Simulation summary

Formula	Case	Theory	Remark	Lower estimate of log10 of the relative uptake rate, Ru(0001) vs. SiOCH, at T = 150 °C	Upper bound of log_10(r_Ru(0001)/r_SiOCH), r = uptake rate, at 150 °C
bare Ru(0001) versus methylated amorphous SiO2 (a model of SiOCH), with 2.8 Si-CH3 and 1.4 OH per nm²	initial uptake of bis(ethylcyclopentadienyl)ruthenium after the inhibitor trimethylamine (100 Pa; a full layer wherever it stays), precursor at 10 Pa	transition-state theory on rev-vdW-DF2//r²SCAN+rVV10 (no better than guessing on published processes)	this method missed its lab check on sticking probabilities; first steps on ideal surfaces, not a film's selectivity; one patch of a glass that a learned potential made; the limits are for a further step that takes 1 s or no time; the slab may have a lower form; this approach missed its lab check on selectivity; uptake on Ru(0001) is rough; uptake on SiOCH may be too high	8.9	11.8